First-principles data

AM05 run on monoclinic PbTi₃O₇ [#11], uniaxial [100] strain of -3% finished: theoretical band gap = 2.04 eV
r2SCAN+rVV10 run on cubic SiTe₂ (silicon ditelluride) [#205], uniaxial [111] strain of +1.6% finished: electronic density of states near the Fermi level (within about 0.4 eV) = 0.562 states/eV per atom
rSCAN run on tetragonal V₃Cr₅ [#123] (remark: doubtful: it includes the strain energy of another functional's geometry) finished: formation enthalpy = 0.07 eV/atom
DFT-PBEsol run on KBaP [F-43m] (remark: without LO-TO splitting) finished: maximum zone-center phonon frequency (no LO-TO splitting) = 177 cm⁻¹
DFT-PBEsol run on LaY5As6 [C2/m] finished: electronic density of states near the Fermi level (within about 0.4 eV) = 0.140 states/eV per atom
DFT-PBEsol run on tetragonal Pt₂Si (diplatinum silicide) [#139] finished: electronic density of states near the Fermi level (within about 0.2 eV) = 0.249 states/eV per atom, mean Fermi velocity ⟨v_F⟩ = 10.49 10⁵ m/s, G_Hill = 69.41 GPa, isotropic Young's modulus in the Voigt–Reuss–Hill (VRH) scheme = 189.3 GPa, elastic tensor component C11 = 316.2 GPa, elastic tensor component C12 = 220.0 GPa
LDA+SOC run on tetragonal PdGa₆ [#123] finished: cell volume per atom = 17.1 Å³/atom
DFT-PBEsol run on VMn3Se6 [R-3], -1.6% biaxial strain in the (0001) plane finished: electronic density of states near the Fermi level (within about 0.2 eV) = 0.615 states/eV per atom, spin polarisation near the Fermi level = -7.37 %, largest local spin magnetic moment μ_spin = 2.552 μB, energy relative to the unstrained structure = 3.131 meV atom⁻¹, average in-plane stress (tensile positive) = -1.965 GPa